Computed values

With HSE, we obtain for a neutral S-on-P antisite defect (S_P) in monoclinic Sc₄Sb₂PS (#10) (32-atom host supercell, chemical potentials taken from the elemental phases) (remark: doubtful: it includes the strain energy of another functional's geometry) an E_form of -0.4 eV.
With r²SCAN, we obtain for a neutral Ag-on-Al antisite defect (Ag_Al) (site 4 of 4) in monoclinic Ag₅CuAl₄ intermetallic (#6) (40-atom host supercell, chemical potentials taken from the elemental phases) an E_form of 0.2 eV.
Calculations on a neutral vacant Co site (Va_Co) in tetragonal TiCoSi (titanium cobalt silicide) (#129) (24-atom host supercell, chemical potentials taken from the elemental phases) with HSE (remark: doubtful: it includes the strain energy of another functional's geometry) yield an E_form of 2.0 eV.
With AM05, we obtain for a neutral vacant La site (Va_La) in orthorhombic LiLaGe₂ (lithium lanthanum germanide) (#62) (32-atom host supercell, chemical potentials taken from the elemental phases) (remark: doubtful: it includes the strain energy of another functional's geometry) an E_form of 3.7 eV.
With HSE, we obtain for a neutral vacant Ta site (Va_Ta) (14-fold site) in tetragonal Ta₃Cu₂ intermetallic (#139) (Cu-rich limit, 25-atom supercell) (remark: doubtful: it includes the strain energy of another functional's geometry) an E_form of 3.2 eV.
With r²SCAN, we obtain for neutral H at an interstitial site (Hᵢ) in tetragonal Ni₈Ge (nickel germanide) (#139) (Ge-rich limit, 27-atom supercell) an E_form of 0.1 eV.
With r²SCAN, we obtain for a neutral vacant Sb site (Va_Sb) in monoclinic Pd₅Cu₂Sb (palladium copper antimonide) (#12) (32-atom host supercell, chemical potentials taken from the elemental phases) an E_form of 2.7 eV.
Calculations on a neutral Ag vacancy (next to 7 Ag and 5 Al) in Ag4Al3 (Immm) (35-atom cell, Ag-rich) with r²SCAN yield an E_form of 0.7 eV.
With r²SCAN, we obtain for a neutral vacant Ge site (Va_Ge) (next to 4 Ni and 4 Pt) in orthorhombic Pt₃Ni₃Ge₄ (platinum nickel germanide) (#38) (30-atom host supercell, chemical potentials taken from the elemental phases) an E_form of 1.6 eV.
With HSE, we obtain for neutral H at an interstitial site (Hᵢ) in trigonal Mg₃MnN₃ (magnesium manganese nitride) (#147) (42-atom host supercell, chemical potentials taken from the elemental phases) (remark: doubtful: it includes the strain energy of another functional's geometry) an E_form of 0.4 eV.
With PET-OMat-S (machine-learned potential), we obtain for a neutral V vacancy in VB (Pnma) (32-atom cell, V-rich) an E_form of 4.5 eV.
Calculations on a neutral Ni-on-Zr antisite defect (Ni_Zr) (6-fold site) in monoclinic Zr₁₀NiSnSb₄ (zirconium nickel tin antimonide) (#5) (32-atom host supercell, chemical potentials taken from the elemental phases) with r²SCAN-L (remark: doubtful: it includes the strain energy of another functional's geometry) yield an E_form of 1.3 eV.
With SOGGA, we obtain for a neutral vacant Ni site (Va_Ni) in rhombohedral Ir₃NiB₃ (iridium nickel boride) (#148) (28-atom host supercell, chemical potentials taken from the elemental phases) (remark: doubtful: it includes the strain energy of another functional's geometry) an E_form of 2.1 eV.
With SOGGA, we obtain for a neutral vacant Si site (Va_Si) (site 3 of 8) in monoclinic Si₂CGe (#8) (48-atom host supercell, chemical potentials taken from the elemental phases) (remark: doubtful: it includes the strain energy of another functional's geometry) an E_form of -1.5 eV.
With GGA-PBEsol, we obtain for a neutral vacant H site (Va_H) (site 7 of 11) in monoclinic Sc₄H₁₁F (#8) (32-atom host supercell, chemical potentials taken from the elemental phases) (remark: doubtful: a label or description may not fit the structure that was computed) an E_form of 0.3 eV.
With GGA-PBEsol, we obtain for a neutral Au-on-Zn antisite defect (Au_Zn) in tetragonal NiAu₂Zn intermetallic (#123) (32-atom host supercell, chemical potentials taken from the elemental phases) an E_form of 1.1 eV.